With r2SCAN+rVV10, we obtain for ordered Li$_{0.25}$Na$_{0.75}$I (space group I$\bar{4}$2m) a hole conductivity effective mass (directional harmonic mean) of 1.220 m0. Calculations on monoclinic ordered In₀.₅Al₀.₅GaS₃ (space group Cm) with DFT (PBEsol) (remark: doubtful) yield a hole conductivity effective mass (directional harmonic mean) of 1.482 m0. Calculations on half-Heusler TiIrAs with vdW-DF-C09 yield a hole conductivity effective mass (directional harmonic mean) of 0.426 m0. With DFT (r2SCAN), we obtain for Sr2CaO3 (space group P-3m1) a hole conductivity effective mass (directional harmonic mean) of 0.884 m0. Calculations on orthorhombic ordered In₀.₂₅Ga₀.₂₅Al₀.₅Sb (space group Pmm2) with DFT (r2SCAN) yield a hole conductivity effective mass (directional harmonic mean) of 0.138 m0. With DFT (PBEsol), we obtain for In2AlP2As (space group Cm) a hole conductivity effective mass (directional harmonic mean) of 0.168 m0, a Voigt–Reuss–Hill shear modulus of 34.20 GPa, a Young's modulus (Voigt–Reuss–Hill average) of 88.05 GPa, a VRH Poisson's ratio of 0.287 and a Vickers hardness predicted by an empirical model of 5.165 GPa. Calculations on SrAl2Ge2O8 (space group P-3) with mTASK (remark: doubtful) yield a hole conductivity effective mass (directional harmonic mean) of 6.723 m0. Calculations on MgHg2ZnSe4 (space group P-42m) with DFT (r2SCAN) yield a hole conductivity effective mass (directional harmonic mean) of 0.190 m0. With rVV10, we obtain for AlBiSe$_{3}$ (space group C2/m) (remark: doubtful) a hole conductivity effective mass (directional harmonic mean) of 0.927 m0. With LDA (VWN), we obtain for Y2Se3 (space group R-3c) a hole conductivity effective mass (directional harmonic mean) of 0.432 m0. With BEEF-vdW, we obtain for AgSbS2 (space group Pnma) a hole conductivity effective mass (directional harmonic mean) of 1.454 m0. Calculations on GaB$_{2}$P$_{3}$ (space group P3m1) with DFT (r2SCAN) yield a hole conductivity effective mass (directional harmonic mean) of 0.277 m0. Calculations on Sr3LaY3O9 (space group R3) with MVS (remark: doubtful) yield a hole conductivity effective mass (directional harmonic mean) of 2.252 m0. Calculations on NiPtGeO$_{6}$ (space group Cm) with mBEEF yield a hole conductivity effective mass (directional harmonic mean) of 2.969 m0. Calculations on MgInAlO$_{4}$ (space group R3m) with vdW-DF-cx yield a hole conductivity effective mass (directional harmonic mean) of 2.571 m0. With DFT-LDA, we obtain for In3TaS4 (space group I-43m) (remark: doubtful) a hole conductivity effective mass (directional harmonic mean) of 1.431 m0. Calculations on CsRbLi2S2 (space group P4mm) with optB88-vdW yield a hole conductivity effective mass (directional harmonic mean) of 1.152 m0. With DFT (PBEsol), we obtain for SrSbAsO$_{6}$ (space group P312) (remark: doubtful) a hole conductivity effective mass (directional harmonic mean) of 4.156 m0. Calculations on NaLi2AgI4 (space group I-42m) with PBEsol+D3(BJ) yield a hole conductivity effective mass (directional harmonic mean) of 1.027 m0. With DFT (r2SCAN), we obtain for SrMgSe2 (space group R3m) a hole conductivity effective mass (directional harmonic mean) of 0.413 m0. With DFT (PBEsol), we obtain for Hg$_{2}$Mg$_{2}$Se$_{3}$Te (space group P$\bar{4}$m2) (remark: doubtful: the gap is so narrow that the bands may be inverted) a hole conductivity effective mass (directional harmonic mean) of 0.096 m0. With rVV10, we obtain for Mo3S3Se2Te (space group Cm) a hole conductivity effective mass (directional harmonic mean) of 0.963 m0, a Voigt–Reuss–Hill shear modulus of 29.89 GPa, a Young's modulus (Voigt–Reuss–Hill average) of 74.74 GPa and a VRH Poisson's ratio of 0.250. With PBEsol+SOC, we obtain for HIrS$_{2}$ (space group P3m1) (remark: doubtful) a hole conductivity effective mass (directional harmonic mean) of 1.050 m0. With EV93, we obtain for Ag$_{2}$Al$_{2}$S$_{3}$Te (space group C2) (remark: doubtful) a hole conductivity effective mass (directional harmonic mean) of 1.605 m0.